Task: estimate the PBEsol result for HfTi2NiSi4 [Pm] (+0.75% biaxial strain in the (100) plane).
Answer: average volume per atom 14.9 Å^3/atom

Task: estimate the HSE06@PBE result for CdIn₂Se₄ [Aem2, orthorhombic].
Answer: calculated E_gap 1.49 eV
When CdIn2Se4 (phase not stated) is measured, the band gap is 1.55 eV (298 K).

Q: What does PET-OMAD-S (machine-learned potential) give for Zn₂SnGeO₆ [R3, rhombohedral]?
A: The wavenumber of the lowest-lying optical phonon at the Brillouin zone centre (negative if imaginary) is 114.7 cm-1.

Task: estimate the PBE result for a two-dimensional crystal of FeTe (remark: doubtful).
Answer: D(E) averaged from about 0.2 eV below to about 0.2 eV above EF 0.487 states/eV per atom and spin polarization near the Fermi level 8.40 %

Task: estimate the r2SCAN result for Mg₂ScPO₂ [I4/mmm, tetragonal] (at 4 GPa).
Answer: unit cell dimension a 3.807 angstrom, length of lattice vector c 10.87 angstrom, ρ 3.298 g/cm3, mean NN distance 2.132 angstrom, shortest bond length from O to its first coordination sphere 1.992 angstrom and first-shell O bond distance (max.) 2.131 angstrom

Task: estimate the HSE03 result for a two-dimensional crystal of MgCuClBr₃.
Answer: max. atomic spin moment ms 0.571 μ_B

Q: What does PBE+U give for Mn₂SO₄F₂ [C2/c, monoclinic]?
A: The max. atomic spin moment ms is 4.680 μ_B.

Task: estimate the PBEsol result for WMoO₄ [P4̄2₁m, tetragonal].
Answer: ρ 8.620 g/cm3, mean NN distance 1.980 angstrom, unit cell dimension a 4.917 angstrom, length of lattice vector c 5.478 angstrom and mean distance d_avg of the 6 nearest atoms from the Mo site 2.043 angstrom

Q: What does PBE give for MoN [P6₃/mmc, hexagonal] (+0.8% biaxial strain in the (0001) plane)?
A: The strain along the (0001) plane normal is -0.431 %.

Q: What does revTPSS give for Ni₃Cu₃Sn₂ [R3m, rhombohedral]?
A: The D(E) averaged from about 0.2 eV below to about 0.2 eV above EF is 0.454 states/eV per atom.

Task: estimate the PET-OMat-S (machine-learned potential) result for a two-dimensional crystal of Sb₂Te₃ (+1.6% uniaxial strain along a shortest lattice vector).
Answer: wavenumber of the lowest-lying optical phonon at the Brillouin zone centre (negative if imaginary) 44.32 cm-1

Task: estimate the PBE result for Fe₄MnNi₂ [R3̄m, rhombohedral].
Answer: average volume per atom 11.6 Å^3/atom

Q: What does PBE give for Pb2TeO5 [C2/c] (remark: doubtful: it includes the strain energy of another functional's geometry)?
A: The formation energy is -0.97 eV/atom.

Task: estimate the PBE result for SnGe₂SiO₈ [Pmmm, orthorhombic] (+1% uniaxial strain along [010]).
Answer: first-shell Si bond distance (max.) 1.882 angstrom and average transverse strain -0.131 %

Q: What does PET-OMAD-S+D3(BJ) (machine-learned potential) give for MgSnO₂ [Imma, orthorhombic] (-1.2% uniaxial strain along [010])?
A: The average volume per atom is 15.2 Å^3/atom.

Q: What does PBEsol give for Zr₄GeAs₇ [Pm, monoclinic]?
A: The average volume per atom is 18.6 Å^3/atom.